First-principles data

## Ag6SiGeTe8 in Pm
SG4 results
remark: doubtful: it includes the strain energy of another functional's geometry
formation energy: 0.02 eV/atom

## CdS (cadmium sulphide) in R3m, neutral hydrogen in an interstitial position (H_i), sulfur-rich, 24 atoms/cell
HSE06 results
remark: doubtful: it includes the strain energy of another functional's geometry
formation energy: 2.24 eV

## Pb3O4 in P42/mbc, P substituting for O (site 1 of 2), 1 in 16
PBEsol results
remark: doubtful
calculated widest gap near the Fermi level: 0.639 eV
measured: undoped Pb3O4 (red lead, P42/mbc): band gap 2.25 eV

## CaMgS2, (001) film, about 8 Å thick (on the ordered crystal's own axes), with Cd for the outermost Mg
TASK results
ionization potential: 5.22 eV

## Cs4BaCaCl4IBr3 in Amm2
HSE06 results
remark: doubtful
hole mass (harmonic mean over directions): 2.565 m_e

## Sr2CaAu in Pnma, (010) surface, 20.6 Å film
HSE12s results
remark: doubtful: it includes the strain energy of another functional's geometry
surface energy: 0.42 J/m2

## scandium indium selenide Sc2InSe in P6_3/mmc
PBEsol results
lowest optical phonon at the zone centre (negative if imaginary): 63.66 cm⁻¹

## ScZr2Zn3 intermetallic in P4/mmm, neutral zirconium vacancy defect (VZr), supercell of 24 atoms
HISS results
density of states within about 0.4 eV of the Fermi level: 0.541 states/eV per atom

## Mg4Pd3In intermetallic in P4/mmm
r2SCAN results
lattice constant a: 4.464 Å
lattice constant c: 6.864 Å

## YPdBC in P4/nmm, (100) surface, 11.1 Å film
HSE06 results
remark: doubtful: it includes the strain energy of another functional's geometry
surface energy: 1.82 J/m2

## (001) tetragonal sodium thioantimonate surface in P-42_1c, t_film = 10.8 Å
TM results
remark: doubtful: it includes the strain energy of another functional's geometry
surface energy: 0.36 J/m2

## Zr2PtNi2 in P4/mbm, Au substituting for Pt, 1 in 6
r2SCAN results
lattice constant a: 6.938 Å
lattice constant c: 3.286 Å
mean distance from the doped site to its 14 nearest neighbours: 3.015 Å
change in volume per atom: 0.587 %

## ReOCl4 in I4, P substituting for O, 1 in 5
optB88-vdW results
net spin moment of the cell: 4.007 μB
largest spin moment on one atom: 0.702 μB

## (100) Sr2GaSbP surface in P2_1/m, t_film = 13.9 Å
mBEEF results
density of states within about 0.2 eV of the Fermi level: 0.363 states/eV per atom

## silver copper tin telluride AgCuSnTe3 in P2_1/m
PET-OMat-S (machine-learned potential) results
lowest optical phonon at the zone centre (negative if imaginary): 29.46 cm⁻¹

## inverse perovskite Ca3TlN, neutral calcium interstitial (Ca_i), supercell of 40 atoms
r2SCAN results
density of states within about 0.4 eV of the Fermi level: 0.611 states/eV per atom